PET-MAD-S 1.6+D3(BJ) (machine-learned potential) gives In₂RaBr₆ (space group R3, #146) a V/N of 38.3 Å³ per atom. PBEsol predicts that ZrGeO₄ (space group Cmmm, #65) (-1.5% biaxial strain parallel to (001)) has a low-frequency dielectric constant of 23.9. vdW-DF3-opt2 predicts that CaN₂Cl₂ (space group C2/m, #12) (remark: doubtful) has a harmonic average of the effective mass of holes over crystal directions of 4.159 m_0. r²SCAN gives Ti3Co2Ir3 (space group P-62m) (-3.6% uniaxial strain along [0001], other dimensions held) a mean nearest-neighbour distance of 2.490 angstrom, a shortest bond length from Ir to its first coordination sphere of 2.576 angstrom and a distance from Ir to its farthest first-shell neighbor of 2.803 angstrom. HSE06 gives La₃Te₂S (space group P3̄m1, #164) an incompressibility of 66 GPa. WC gives beta-PtO2 (space group Pnnm) (-4.5% uniaxial strain along [001], other dimensions held) a lowest zone-center optical phonon frequency (negative if imaginary) of 181.2 cm-1. HSE06 predicts that NbZrAs (space group P4/nmm, #129) has a theoretical bandgap of 0.00 eV. In experiments on unstrained Ag (Fm-3m), the band gap is 0 eV (a metal, no gap). MN12-SX gives 4H hexagonal Ag (-2% biaxial strain parallel to (0001)) a theoretical bandgap of 0.00 eV.